DFT results

SrZr3O6 (space group R32), on the lattice of SrTi3O6 by PBEsol => average nearest-neighbor distance 2.015 angstrom, d_avg (Zr site to first-shell neighbours) 1.997 angstrom